First-principles data

Compound; Case; Theory; Remark; Result
gas-phase ligand-exchange reaction AlH(CH3)2 + SiH2Cl2 → Al(CH3)2Cl + SiH3Cl; -; transition-state theory with Eckart tunneling on ωB97M-V//ωB97X-D3(BJ); "not checked against measurements; overstated, as the saddle lies below the reactants"; "log₁₀ of the rate coefficient in cm³ molecule⁻¹ s⁻¹ at 100 °C in the high-pressure limit -14.5; log₁₀ of the rate coefficient in cm³ molecule⁻¹ s⁻¹ at 200 °C in the high-pressure limit -14.5; log₁₀ of the rate coefficient in cm³ molecule⁻¹ s⁻¹ at 300 °C in the high-pressure limit -14.5; log₁₀ of the rate coefficient in cm³ molecule⁻¹ s⁻¹ at 400 °C in the high-pressure limit -14.5"
gas-phase addition pathway from MoOCl3 + HCl to Mo(OH)Cl4; -; transition-state theory with Eckart tunneling on PBE0-D3(BJ)//ωB97X-D3(BJ); "not checked against measurements; may be far slower at low pressure"; "log₁₀ of the rate coefficient in cm³ molecule⁻¹ s⁻¹ at 100 °C in the high-pressure limit -19.3; log₁₀ of the rate coefficient in cm³ molecule⁻¹ s⁻¹ at 200 °C in the high-pressure limit -18.2; log₁₀ of the rate coefficient in cm³ molecule⁻¹ s⁻¹ at 300 °C in the high-pressure limit -17.5; log₁₀ of the rate coefficient in cm³ molecule⁻¹ s⁻¹ at 400 °C in the high-pressure limit -16.9"
protolytic elimination of HBr from MoO2Br2 + H2O2 to form MoO2(OOH)Br in the gas phase; -; transition-state theory with Eckart tunneling on r2SCAN-D4//ωB97X-D3(BJ); the same calculation in ωB97M-V missed its lab check on rates; "log₁₀ of the rate coefficient in cm³ molecule⁻¹ s⁻¹ at 100 °C in the high-pressure limit -18.2; log₁₀ of the rate coefficient in cm³ molecule⁻¹ s⁻¹ at 200 °C in the high-pressure limit -17.5; log₁₀ of the rate coefficient in cm³ molecule⁻¹ s⁻¹ at 300 °C in the high-pressure limit -17.0; log₁₀ of the rate coefficient in cm³ molecule⁻¹ s⁻¹ at 400 °C in the high-pressure limit -16.6"
gas-phase reaction Ru(chd)(CO)2 + SiH3NHSiH3 → RuH(N(SiH3)2)(chd)(CO)2; "second reactant: a molecular model of an imide bridge; surface modeled: silicon nitride; chd: 1,3-cyclohexadiene"; transition-state theory with Eckart tunneling on r2SCAN-D4//ωB97X-D3(BJ); "not checked against measurements; part of the path wasn't followed, so the barrier may be higher"; "log₁₀ of the rate coefficient in cm³ molecule⁻¹ s⁻¹ at 100 °C in the high-pressure limit -24.4; log₁₀ of the rate coefficient in cm³ molecule⁻¹ s⁻¹ at 200 °C in the high-pressure limit -22.7; log₁₀ of the rate coefficient in cm³ molecule⁻¹ s⁻¹ at 300 °C in the high-pressure limit -21.6; log₁₀ of the rate coefficient in cm³ molecule⁻¹ s⁻¹ at 400 °C in the high-pressure limit -20.7"
gas-phase ligand exchange Rh(CH2CHCHCH2)Cp + Al(CH3)3 → Rh(CH2CHCHCH2)(CH3) + Al(CH3)2Cp; -; transition-state theory with Eckart tunneling on ωB97M-V//ωB97X-D3(BJ); "not checked against measurements; in ωB97M-V at 300 °C it's limited by the products' separation, so only an upper bound"; "log₁₀ of the rate coefficient in cm³ molecule⁻¹ s⁻¹ at 100 °C in the high-pressure limit -33.7; log₁₀ of the rate coefficient in cm³ molecule⁻¹ s⁻¹ at 200 °C in the high-pressure limit -28.2; log₁₀ of the rate coefficient in cm³ molecule⁻¹ s⁻¹ at 300 °C in the high-pressure limit -24.6; log₁₀ of the rate coefficient in cm³ molecule⁻¹ s⁻¹ at 400 °C in the high-pressure limit -22.1"
gas-phase reaction Hf(N(CH3)2)3Cp + cyclo[OSiH2OSiH2] → Hf(OSiH2OSiH2N(CH3)2)(N(CH3)2)2Cp; "second reactant: a molecular model of a siloxane ring of two Si; surface modeled: silica"; transition-state theory with Eckart tunneling on PBE0-D3(BJ)//ωB97X-D3(BJ); "not checked against measurements; in ωB97M-V at 300 °C it's limited by collisions, so only an upper bound; overstated, as the saddle lies below the reactants"; "log₁₀ of the rate coefficient in cm³ molecule⁻¹ s⁻¹ at 100 °C in the high-pressure limit -9.6; log₁₀ of the rate coefficient in cm³ molecule⁻¹ s⁻¹ at 200 °C in the high-pressure limit -9.5; log₁₀ of the rate coefficient in cm³ molecule⁻¹ s⁻¹ at 300 °C in the high-pressure limit -9.5; log₁₀ of the rate coefficient in cm³ molecule⁻¹ s⁻¹ at 400 °C in the high-pressure limit -9.5"
gas-phase reaction MoCl5 + Si(OOH)(OSiH3)3 → Mo(OOSi(OSiH3)3)Cl4 + HCl; "second reactant: a molecular model of a hydroperoxide; surface modeled: silica"; transition-state theory with Eckart tunneling on PBE0-D3(BJ)//ωB97X-D3(BJ); "not checked against measurements; another of the model's groups binds in the highest saddle, which may lie too low"; "log₁₀ of the rate coefficient in cm³ molecule⁻¹ s⁻¹ at 100 °C in the high-pressure limit -18.5; log₁₀ of the rate coefficient in cm³ molecule⁻¹ s⁻¹ at 200 °C in the high-pressure limit -18.3; log₁₀ of the rate coefficient in cm³ molecule⁻¹ s⁻¹ at 300 °C in the high-pressure limit -18.1; log₁₀ of the rate coefficient in cm³ molecule⁻¹ s⁻¹ at 400 °C in the high-pressure limit -17.9"
the gas-phase protolysis TiI4 + N2H4 → Ti(NH2NH)I3 + HI; -; transition-state theory with Eckart tunneling on r2SCAN-D4//ωB97X-D3(BJ); "the same calculation in ωB97M-V missed its lab check on rates; overstated, as the saddle lies below the reactants"; "log₁₀ of the rate coefficient in cm³ molecule⁻¹ s⁻¹ at 100 °C in the high-pressure limit -10.6; log₁₀ of the rate coefficient in cm³ molecule⁻¹ s⁻¹ at 200 °C in the high-pressure limit -11.4; log₁₀ of the rate coefficient in cm³ molecule⁻¹ s⁻¹ at 300 °C in the high-pressure limit -11.9; log₁₀ of the rate coefficient in cm³ molecule⁻¹ s⁻¹ at 400 °C in the high-pressure limit -12.2"
the gas-phase oxidative addition Ru(cod)(CO)2 + H2 → RuH2(cod)(CO)2; cod: 1,5-cyclooctadiene; transition-state theory with Eckart tunneling on PW6B95-D3(BJ)//ωB97X-D3(BJ); "the same calculation in ωB97M-V missed its lab check on rates; in ωB97M-V at 300 °C it's limited by collisions, so only an upper bound; overstated, as the saddle lies below the reactants; may be far slower at low pressure"; "log₁₀ of the rate coefficient in cm³ molecule⁻¹ s⁻¹ at 100 °C in the high-pressure limit -8.8; log₁₀ of the rate coefficient in cm³ molecule⁻¹ s⁻¹ at 200 °C in the high-pressure limit -8.9; log₁₀ of the rate coefficient in cm³ molecule⁻¹ s⁻¹ at 300 °C in the high-pressure limit -9.3; log₁₀ of the rate coefficient in cm³ molecule⁻¹ s⁻¹ at 400 °C in the high-pressure limit -9.7"
gas-phase ligand-exchange reaction TiI4 + SiCl4 → TiClI3 + SiCl3I; -; transition-state theory with Eckart tunneling on PBE0-D3(BJ)//ωB97X-D3(BJ); not checked against measurements; "log₁₀ of the rate coefficient in cm³ molecule⁻¹ s⁻¹ at 100 °C in the high-pressure limit -30.3; log₁₀ of the rate coefficient in cm³ molecule⁻¹ s⁻¹ at 200 °C in the high-pressure limit -27.0; log₁₀ of the rate coefficient in cm³ molecule⁻¹ s⁻¹ at 300 °C in the high-pressure limit -24.8; log₁₀ of the rate coefficient in cm³ molecule⁻¹ s⁻¹ at 400 °C in the high-pressure limit -23.2"
gas-phase abstraction reaction of H atoms with RuF5 to give RuF4 and HF; -; transition-state theory with Eckart tunneling on r2SCAN-D4//ωB97X-D3(BJ); "not checked against measurements; overstated, as the saddle lies below the reactants"; "log₁₀ of the rate coefficient in cm³ molecule⁻¹ s⁻¹ at 100 °C in the high-pressure limit -8.7; log₁₀ of the rate coefficient in cm³ molecule⁻¹ s⁻¹ at 200 °C in the high-pressure limit -8.6; log₁₀ of the rate coefficient in cm³ molecule⁻¹ s⁻¹ at 300 °C in the high-pressure limit -8.6; log₁₀ of the rate coefficient in cm³ molecule⁻¹ s⁻¹ at 400 °C in the high-pressure limit -8.6"
oxygen atom transfer between RuO4 and CO to give RuO3 and CO2 in the gas phase; -; transition-state theory with Eckart tunneling on PW6B95-D3(BJ)//ωB97X-D3(BJ); "the same calculation in ωB97M-V missed its lab check on rates; spin-contaminated; a far lower saddle may exist"; "log₁₀ of the rate coefficient in cm³ molecule⁻¹ s⁻¹ at 100 °C in the high-pressure limit -25.8; log₁₀ of the rate coefficient in cm³ molecule⁻¹ s⁻¹ at 200 °C in the high-pressure limit -22.9; log₁₀ of the rate coefficient in cm³ molecule⁻¹ s⁻¹ at 300 °C in the high-pressure limit -20.9; log₁₀ of the rate coefficient in cm³ molecule⁻¹ s⁻¹ at 400 °C in the high-pressure limit -19.5"
the gas-phase reaction HfI4 + Si(OH)3(Si(OH)3) → Hf(Si(OH)3)I3 + SiI(OH)3; "second reactant: a molecular model of an oxygen vacancy, which is an Si-Si bond; surface modeled: silica"; transition-state theory with Eckart tunneling on r2SCAN-D4//ωB97X-D3(BJ); "not checked against measurements; the pair has a much lower bound form, so the molecule may stay on the site instead; another of the model's groups binds in the highest saddle, which may lie too low"; "log₁₀ of the rate coefficient in cm³ molecule⁻¹ s⁻¹ at 100 °C in the high-pressure limit -27.0; log₁₀ of the rate coefficient in cm³ molecule⁻¹ s⁻¹ at 200 °C in the high-pressure limit -24.8; log₁₀ of the rate coefficient in cm³ molecule⁻¹ s⁻¹ at 300 °C in the high-pressure limit -23.3; log₁₀ of the rate coefficient in cm³ molecule⁻¹ s⁻¹ at 400 °C in the high-pressure limit -22.2"
gas-phase protolysis MoH2Cp2 + CH3OH → MoH2(CH3O)Cp + CpH; -; transition-state theory with Eckart tunneling on PBE0-D3(BJ)//ωB97X-D3(BJ); the same calculation in ωB97M-V missed its lab check on rates; "log₁₀ of the rate coefficient in cm³ molecule⁻¹ s⁻¹ at 100 °C in the high-pressure limit -36.3; log₁₀ of the rate coefficient in cm³ molecule⁻¹ s⁻¹ at 200 °C in the high-pressure limit -31.7; log₁₀ of the rate coefficient in cm³ molecule⁻¹ s⁻¹ at 300 °C in the high-pressure limit -28.7; log₁₀ of the rate coefficient in cm³ molecule⁻¹ s⁻¹ at 400 °C in the high-pressure limit -26.5"
WO2Cl2 + CH3 → WO2Cl + CH3Cl (abstraction, gas phase); -; transition-state theory with Eckart tunneling on PW6B95-D3(BJ)//ωB97X-D3(BJ); "not checked against measurements; strong spin-orbit coupling is left out"; "log₁₀ of the rate coefficient in cm³ molecule⁻¹ s⁻¹ at 100 °C in the high-pressure limit -21.0; log₁₀ of the rate coefficient in cm³ molecule⁻¹ s⁻¹ at 200 °C in the high-pressure limit -18.7; log₁₀ of the rate coefficient in cm³ molecule⁻¹ s⁻¹ at 300 °C in the high-pressure limit -17.4; log₁₀ of the rate coefficient in cm³ molecule⁻¹ s⁻¹ at 400 °C in the high-pressure limit -16.6"
gas-phase addition pathway from MoO2Br2 + SiH4 to MoH(O)(SiH3O)Br2; -; transition-state theory with Eckart tunneling on PW6B95-D3(BJ)//ωB97X-D3(BJ); "not checked against measurements; may be far slower at low pressure"; "log₁₀ of the rate coefficient in cm³ molecule⁻¹ s⁻¹ at 100 °C in the high-pressure limit -24.6; log₁₀ of the rate coefficient in cm³ molecule⁻¹ s⁻¹ at 200 °C in the high-pressure limit -22.2; log₁₀ of the rate coefficient in cm³ molecule⁻¹ s⁻¹ at 300 °C in the high-pressure limit -20.6; log₁₀ of the rate coefficient in cm³ molecule⁻¹ s⁻¹ at 400 °C in the high-pressure limit -19.5"
gas-phase abstraction Ru(PhEt)(chd) + H → Ru(cyclo[C(CH2CH2)CHCHCHCHCH])(chd) + H2; PhEt: ethylbenzene, chd: 1,3-cyclohexadiene; transition-state theory with Eckart tunneling on ωB97M-V//ωB97X-D3(BJ); not checked against measurements; "log₁₀ of the rate coefficient in cm³ molecule⁻¹ s⁻¹ at 100 °C in the high-pressure limit -16.3; log₁₀ of the rate coefficient in cm³ molecule⁻¹ s⁻¹ at 200 °C in the high-pressure limit -15.2; log₁₀ of the rate coefficient in cm³ molecule⁻¹ s⁻¹ at 300 °C in the high-pressure limit -14.4; log₁₀ of the rate coefficient in cm³ molecule⁻¹ s⁻¹ at 400 °C in the high-pressure limit -13.8"
gas-phase ligand-exchange reaction TaF5 + SiCl4 → TaClF4 + SiCl3F; -; transition-state theory with Eckart tunneling on PW6B95-D3(BJ)//ωB97X-D3(BJ); not checked against measurements; "log₁₀ of the rate coefficient in cm³ molecule⁻¹ s⁻¹ at 100 °C in the high-pressure limit -21.9; log₁₀ of the rate coefficient in cm³ molecule⁻¹ s⁻¹ at 200 °C in the high-pressure limit -20.4; log₁₀ of the rate coefficient in cm³ molecule⁻¹ s⁻¹ at 300 °C in the high-pressure limit -19.3; log₁₀ of the rate coefficient in cm³ molecule⁻¹ s⁻¹ at 400 °C in the high-pressure limit -18.6"
the gas-phase reaction HfCl4 + SiH3OSiOSiH3 → Hf(SiCl(OSiH3)2)Cl3; "second reactant: a molecular model of a twofold Si, which is a silylene; surface modeled: silica"; transition-state theory with Eckart tunneling on PBE0-D3(BJ)//ωB97X-D3(BJ); "not checked against measurements; overstated, as the saddle lies below the reactants"; "log₁₀ of the rate coefficient in cm³ molecule⁻¹ s⁻¹ at 100 °C in the high-pressure limit -9.6; log₁₀ of the rate coefficient in cm³ molecule⁻¹ s⁻¹ at 200 °C in the high-pressure limit -9.9; log₁₀ of the rate coefficient in cm³ molecule⁻¹ s⁻¹ at 300 °C in the high-pressure limit -10.8; log₁₀ of the rate coefficient in cm³ molecule⁻¹ s⁻¹ at 400 °C in the high-pressure limit -11.5"
oxidative addition reaction Ni(PF3)3 + NH3 → NiH(NH2)(PF3)3 in the gas phase; -; transition-state theory with Eckart tunneling on PBE0-D3(BJ)//ωB97X-D3(BJ); "the same calculation in ωB97M-V missed its lab check on rates; needs a change of spin, so may be far slower; may be far slower at low pressure; a path in another spin may be far faster"; "base-10 logarithm of the bimolecular rate constant in cm³ molecule⁻¹ s⁻¹ for the triplet path at 100 °C in the high-pressure limit -47.5; base-10 logarithm of the bimolecular rate constant in cm³ molecule⁻¹ s⁻¹ for the triplet path at 200 °C in the high-pressure limit -40.2; base-10 logarithm of the bimolecular rate constant in cm³ molecule⁻¹ s⁻¹ for the triplet path at 300 °C in the high-pressure limit -35.3; base-10 logarithm of the bimolecular rate constant in cm³ molecule⁻¹ s⁻¹ for the triplet path at 400 °C in the high-pressure limit -31.8"
protolytic elimination of CH4 from SiH3CH3 + HCl to form SiH3Cl in the gas phase; -; transition-state theory with Eckart tunneling on ωB97M-V//ωB97X-D3(BJ); this method missed its lab check on rates; "log₁₀ of the rate coefficient in cm³ molecule⁻¹ s⁻¹ at 100 °C in the high-pressure limit -36.7; log₁₀ of the rate coefficient in cm³ molecule⁻¹ s⁻¹ at 200 °C in the high-pressure limit -31.6; log₁₀ of the rate coefficient in cm³ molecule⁻¹ s⁻¹ at 300 °C in the high-pressure limit -28.3; log₁₀ of the rate coefficient in cm³ molecule⁻¹ s⁻¹ at 400 °C in the high-pressure limit -25.9"
the gas-phase reaction Al(CH3CH(CH3)O)(CH3)2 + SiH3NHSiH3 → Al(CH3CH(CH3)O)(N(SiH3)2)(CH3) + CH4; "second reactant: a molecular model of an imide bridge; surface modeled: silicon nitride"; transition-state theory with Eckart tunneling on ωB97M-V//ωB97X-D3(BJ); not checked against measurements; "log₁₀ of the rate coefficient in cm³ molecule⁻¹ s⁻¹ at 100 °C in the high-pressure limit -19.6; log₁₀ of the rate coefficient in cm³ molecule⁻¹ s⁻¹ at 200 °C in the high-pressure limit -19.0; log₁₀ of the rate coefficient in cm³ molecule⁻¹ s⁻¹ at 300 °C in the high-pressure limit -18.6; log₁₀ of the rate coefficient in cm³ molecule⁻¹ s⁻¹ at 400 °C in the high-pressure limit -18.2"
gas-phase reaction MoCl5 + Si(OCH3)(OSiH3)3 → Mo(OSi(OSiH3)3)Cl4 + CH3Cl; "second reactant: a molecular model of a methoxy group; surface modeled: silica"; transition-state theory with Eckart tunneling on PW6B95-D3(BJ)//ωB97X-D3(BJ); not checked against measurements; "log₁₀ of the rate coefficient in cm³ molecule⁻¹ s⁻¹ at 100 °C in the high-pressure limit -36.9; log₁₀ of the rate coefficient in cm³ molecule⁻¹ s⁻¹ at 200 °C in the high-pressure limit -32.7; log₁₀ of the rate coefficient in cm³ molecule⁻¹ s⁻¹ at 300 °C in the high-pressure limit -29.9; log₁₀ of the rate coefficient in cm³ molecule⁻¹ s⁻¹ at 400 °C in the high-pressure limit -27.9"
oxidative addition reaction RhCl(PF3)2 + H2 → RhH2Cl(PF3)2 in the gas phase; -; transition-state theory with Eckart tunneling on PBE0-D3(BJ)//ωB97X-D3(BJ); "the same calculation in ωB97M-V missed its lab check on rates; in ωB97M-V at 300 °C it's limited by collisions, so only an upper bound; overstated, as the saddle lies below the reactants; may be far slower at low pressure"; "log₁₀ of the rate coefficient in cm³ molecule⁻¹ s⁻¹ at 100 °C in the high-pressure limit -8.8; log₁₀ of the rate coefficient in cm³ molecule⁻¹ s⁻¹ at 200 °C in the high-pressure limit -8.9; log₁₀ of the rate coefficient in cm³ molecule⁻¹ s⁻¹ at 300 °C in the high-pressure limit -9.2; log₁₀ of the rate coefficient in cm³ molecule⁻¹ s⁻¹ at 400 °C in the high-pressure limit -9.5"